RhPtAl2 (space group Pmmm) by DFT (r2SCAN) -> density 10.58 g/cm³, mean distance to the nearest neighbour 2.616 Å, lattice constant a 2.922 Å, lattice constant b 3.289 Å, lattice constant c 5.746 Å, mean distance from the Rh site to its 12 nearest neighbours 2.702 Å
Ca1 N1 Pd1 Si1 (space group P4/nmm) by DFT (r2SCAN) -> density 4.971 g/cm³, mean distance to the nearest neighbour 2.027 Å, lattice constant a 3.813 Å, lattice constant c 8.667 Å, mean distance from the Pd site to its 4 nearest neighbours 2.427 Å
Ge3 Mn4 Pb1 Sr2 (space group Amm2) by DFT (PBEsol) -> density 7.077 g/cm³, mean distance to the nearest neighbour 2.594 Å, lattice constant a 5.829 Å, lattice constant b 5.791 Å, lattice constant c 11.40 Å, mean distance from the Sr site to its 16 nearest neighbours 3.394 Å
Cr1 N2 Ti1 (space group P4/mmm) by DFT (r2SCAN) -> density 5.760 g/cm³, mean distance to the nearest neighbour 2.089 Å, mean distance from Ti to its 6 nearest neighbours 2.097 Å, mean distance from Cr to its 6 nearest neighbours 2.097 Å
Ir1 O2 Pd1 (space group R-3m) by DFT (r2SCAN) -> density 10.90 g/cm³, mean distance to the nearest neighbour 2.022 Å, lattice constant a 3.133 Å, lattice constant c 17.78 Å
Cd1 Pd5 (space group P4/mmm) by DFT (r2SCAN) -> density 11.45 g/cm³, mean distance to the nearest neighbour 2.753 Å, lattice constant a 2.892 Å, lattice constant c 11.17 Å, mean distance from the Pd site to its 12 nearest neighbours 2.802 Å
YInSe2S (space group Cc) by DFT (r2SCAN) -> density 4.944 g/cm³, mean distance to the nearest neighbour 2.627 Å, lattice constant a 12.26 Å, lattice constant b 6.906 Å, lattice constant c 7.352 Å, β of the conventional cell 121.8 °
B2 Ge1 P2 Si3 (space group C2) by hybrid DFT (HSE06) -> density 3.217 g/cm³, mean distance to the nearest neighbour 2.088 Å, lattice constant a 11.11 Å, lattice constant b 4.999 Å, lattice constant c 5.002 Å, β of the conventional cell 116.7 °
Ga1 Ir1 Sc2 (space group Fm-3m) by DFT (r2SCAN) -> density 8.286 g/cm³, mean distance to the nearest neighbour 2.840 Å, lattice constant a 6.558 Å, mean distance from the Ga site to its 8 nearest neighbours 2.840 Å
Au1 La4 Ru1 (space group Cmmm) by DFT (r2SCAN) -> density 6.686 g/cm³, mean distance to the nearest neighbour 2.846 Å, lattice constant a 9.862 Å, lattice constant b 9.981 Å, lattice constant c 4.308 Å, mean distance from the Au site to its 6 nearest neighbours 3.071 Å
Be2 Cd3 S1 Se4 (space group R3m) by DFT (r2SCAN) -> density 5.009 g/cm³, mean distance to the nearest neighbour 2.392 Å, lattice constant a 3.998 Å, lattice constant c 50.51 Å, mean distance from the Be site to its 4 nearest neighbours 2.353 Å
Cd2 Cs1 Cu2 K1 S4 (space group Cmm2) by hybrid DFT (HSE06) -> density 4.034 g/cm³, mean distance to the nearest neighbour 2.497 Å, lattice constant a 6.678 Å, lattice constant b 14.17 Å, lattice constant c 5.675 Å, mean distance from Cs to its 18 nearest neighbours 3.979 Å
B5 C1 Zr6 (space group P4/mmm) by DFT (r2SCAN) -> density 5.859 g/cm³, mean distance to the nearest neighbour 2.404 Å, lattice constant a 3.449 Å, lattice constant c 14.61 Å, mean distance from the B site to its 6 nearest neighbours 2.445 Å
Ba3BrCl5 (space group Amm2) by DFT (r2SCAN) -> density 4.040 g/cm³, mean distance to the nearest neighbour 3.150 Å, lattice constant a 4.695 Å, lattice constant b 14.00 Å, lattice constant c 8.368 Å, mean distance from Br to its 4 nearest neighbours 3.223 Å
Ge1 Ir1 Ni1 Ti1 (space group I-4m2) by DFT (r2SCAN) -> density 11.42 g/cm³, mean distance to the nearest neighbour 2.655 Å, lattice constant a 3.837 Å, lattice constant c 7.339 Å, mean distance from the Ni site to its 12 nearest neighbours 2.674 Å
Cd3SeC3 (space group P-6m2) by DFT (r2SCAN) -> density 6.454 g/cm³, mean distance to the nearest neighbour 2.057 Å, lattice constant a 3.937 Å, lattice constant c 8.667 Å, mean distance from the Cd site to its first shell of neighbours 2.633 Å